Calculated properties

PBE0-D3(BJ)//ωB97X-D3(BJ) gives the gas-phase dissociative electron attachment e⁻ + GaMe2(CF3) → GaMe2 + CF3⁻ (remark: not checked against measurements) a thermochemical threshold energy at 0 K of 1.62 eV.

CCSD(T)//ωB97X-D3(BJ) predicts that the ionizing collision of an electron with a free SnCl₄ molecule producing SnCl₃ + Cl⁺ + 2e (remark: not checked against measurements) has a thermochemical threshold energy at 0 K of 16.49 eV.

r²SCAN-D4//ωB97X-D3(BJ) predicts that the gas-phase dissociative ionization e⁻ + Ti(C5Me5) → Ti⁺ + C5Me5 + 2 e⁻ (remark: not checked against measurements; a ground state's spin is unsure) has a thermochemical threshold energy at 0 K of 9.94 eV.

ωB97M-V//ωB97X-D3(BJ) predicts that the gas-phase dissociative ionization e⁻ + MoO2Cl(OtBu) → MoOCl(OtBu)⁺ + O + 2 e⁻ (remark: not checked against measurements) has a thermochemical threshold energy at 0 K of 14.06 eV.

ωB97M-V//ωB97X-D3(BJ) predicts that the gas-phase dissociative electron attachment e⁻ + GeH3(OSiMe3) → GeH3⁻ + OSiMe3 (remark: not checked against measurements) has a thermochemical threshold energy at 0 K of 2.75 eV.

ωB97M-V//ωB97X-D3(BJ) predicts that e + SiFClI₂ → F + SiClI₂+ + 2e (dissociative ionization, gas phase) (remark: not checked against measurements) has a thermochemical threshold energy at 0 K of 13.69 eV.

PBE0-D3(BJ)//ωB97X-D3(BJ) gives the gas-phase dissociative ionization e⁻ + VOCl → VO⁺ + Cl + 2 e⁻ (remark: not checked against measurements) a thermochemical threshold energy at 0 K of 11.75 eV.

PBE0-D3(BJ)//ωB97X-D3(BJ) gives the gas-phase dissociative electron attachment e⁻ + PH2(SiMe3) → PH(SiMe3)⁻ + H (remark: not checked against measurements) a thermochemical threshold energy at 0 K of 1.79 eV.

PBE0-D3(BJ)//ωB97X-D3(BJ) gives the gas-phase dissociative ionization e⁻ + Mo(CO)5(CNMe) → Mo(CO)5⁺ + CNMe + 2 e⁻ (CNMe: methyl isocyanide) (remark: not checked against measurements) a thermochemical threshold energy at 0 K of 10.23 eV.

r²SCAN-D4//ωB97X-D3(BJ) gives the gas-phase dissociative electron attachment e⁻ + SnCp(OH) → Sn(OH)⁻ + Cp (remark: not checked against measurements) a thermochemical threshold energy at 0 K of 1.64 eV.

r²SCAN-D4//ωB97X-D3(BJ) predicts that the gas-phase dissociative electron attachment e⁻ + TaCl4(OMe) → TaCl3(OMe) + Cl⁻ (remark: not checked against measurements) has a thermochemical threshold energy at 0 K of 0.46 eV.

ωB97M-V//ωB97X-D3(BJ) gives the gas-phase dissociative ionization e⁻ + CpH → C5H5 (SMILES [C]1=CCC=C1) + H⁺ + 2 e⁻ (parent molecule: cyclopentadiene) a thermochemical threshold energy at 0 K of 18.41 eV.